{"compound": "rhombohedral GaAlAsSb", "space_group": "R3m", "method": "PET-OMat-S (machine-learned potential)", "bulk modulus [GPa]": 55}
{"compound": "monoclinic Cs2PbSe3", "space_group": "C2/m", "method": "MACE-MPA-0+D3(BJ) (machine-learned potential)", "bulk modulus [GPa]": 15}
{"compound": "monoclinic NbSiC2", "space_group": "Cm", "method": "SevenNet-0 (machine-learned potential)", "bulk modulus [GPa]": 200}
{"compound": "tetragonal ZrZn2In", "space_group": "P4/mmm", "method": "PBEsol", "bulk modulus [GPa]": 105}
{"compound": "D022 tantalum trialuminide", "method": "r²SCAN", "bulk modulus [GPa]": 143}
{"compound": "trigonal Ag8Cu7Al", "space_group": "P3m1", "method": "PET-OMat-S (machine-learned potential)", "bulk modulus [GPa]": 104}
{"compound": "cubic stannic sulfide", "space_group": "Fd-3m", "method": "PBE+D3(BJ)", "bulk modulus [GPa]": 42, "measured": "SnS2 (P-3m1): bulk modulus = 27.9 GPa"}
{"compound": "trigonal Al3Sb2As", "space_group": "P3m1", "method": "PET-MAD-S 1.6 (machine-learned potential)", "bulk modulus [GPa]": 55}
{"compound": "hexagonal LaPtSb", "space_group": "P-6m2", "method": "r²SCAN", "bulk modulus [GPa]": 96}
{"compound": "CdHgTe2", "space_group": "P-4m2", "method": "r²SCAN", "bulk modulus [GPa]": 40}
{"compound": "hexagonal W2BSi", "space_group": "P-6m2", "system": "in the unit cell of W2CSi", "method": "PBEsol", "bulk modulus [GPa]": 310}
{"compound": "wurtzite aluminium antimonide", "method": "PET-MAD-S 1.6 (machine-learned potential)", "bulk modulus [GPa]": 52, "measured": "AlSb (zincblende, F-43m): bulk modulus = 58 GPa"}
{"compound": "trigonal YLuAl2O6", "space_group": "P-3m1", "method": "MACE-MPA-0 (machine-learned potential)", "bulk modulus [GPa]": 172}
{"compound": "tetragonal NaLiSe", "space_group": "P4/nmm", "method": "PBEsol", "bulk modulus [GPa]": 30}
{"compound": "orthorhombic TaNb2P3", "space_group": "Fdd2", "method": "PET-OMAD-S (machine-learned potential)", "bulk modulus [GPa]": 185}
{"compound": "LiScS2", "space_group": "P-6m2", "method": "LDA", "bulk modulus [GPa]": 68}